Calculations on thallium monoselenide (TlSe) (space group #166) with r²SCAN yield a density of 8.41 g/cm³, an energy above competing phases of 41 meV/atom, a cohesive energy of 2.64 eV/atom and a states at Fermi level of 0.18 per eV per atom. In experiments on TlSe (tetragonal, I4/mcm), the density is 8.15 g/cm³.
Calculations on TaSiSe (space group #129) with r²SCAN yield a net moment of 0.00 μB per atom.